Computed values

- reaction Rh(acac)(CO)2(g) + 3 N2O(g) → Rh(s) + 7 CO(g) + 7/2 H2(g) + 3 N2(g), acac: acetylacetonate: ωB97M(2) with measured sublimation enthalpies (remark: the same calculation in ωB97M-V missed its lab check) enthalpy change of the reaction at 298 K -3.60 eV
- the reaction Ru(CH2CHCHCH2)(CO)3(g) + 11 O3(g) → Ru(s) + 7 CO2(g) + 3 H2(g) + 11 O2(g): ωB97M-V with measured sublimation enthalpies (remark: this method missed its lab check) enthalpy change of the reaction at 298 K -45.22 eV
- reaction Ir(C2H4)2Cp(g) + 19/2 H2(g) → Ir(s) + C2H4(g) + 7 CH4(g): ωB97M-V with measured sublimation enthalpies (remark: this method missed its lab check) enthalpy change of the reaction at 298 K -7.61 eV
- reaction Mo(N(CH3)2)4(g) + 7/4 CH3OH(g) → Mo(s) + HN(CH3)2(g) + 7/4 CO(g) + 3/2 N2(g) + 6 CH4(g): ωB97M-V with measured sublimation enthalpies (remark: this method missed its lab check) enthalpy change of the reaction at 298 K -4.50 eV
- reaction RhF6(g) + 4 [Al(CH3)2Cl]2(g) + 9/2 H2(g) → RhAl(s) + 4 Al(CH3)Cl2(g) + 3 Al(CH3)F2(g) + 9 CH4(g): ωB97M(2) with measured sublimation enthalpies and rev-vdW-DF2's formation energy of the solid (remark: the same calculation in ωB97M-V missed its lab check) enthalpy change of the reaction at 298 K -19.43 eV
- reaction Pt(CH3)2(cod)(g) + SiH4(g) → PtSi(s) + 5 C2H2(g) + 6 H2(g), cod: 1,5-cyclooctadiene: ωB97M(2) with measured sublimation enthalpies and rev-vdW-DF2's formation energy of the solid (remark: the same calculation in ωB97M-V missed its lab check) enthalpy change of the reaction at 298 K 9.55 eV
- reaction Ti(N(CH3)2)3Cp(g) + 2 SiH2I2(g) → TiSi2(s) + CpH(g) + 3 CH3NCH2(g) + H2(g) + 4 HI(g): ωB97M(2) with measured sublimation enthalpies and rev-vdW-DF2's formation energy of the solid (remark: the same calculation in ωB97M-V missed its lab check) enthalpy change of the reaction at 298 K 5.97 eV
- formation of Ru2Si3(s) + 6 SiHCl3(g) + 8 PF3(g) + 8 H2(g) from 2 RuH2(PF3)4(g) + 9 SiH2Cl2(g): ωB97M(2) with measured sublimation enthalpies and rev-vdW-DF2's formation energy of the solid (remark: the same calculation in ωB97M-V missed its lab check) enthalpy change of the reaction at 298 K 1.33 eV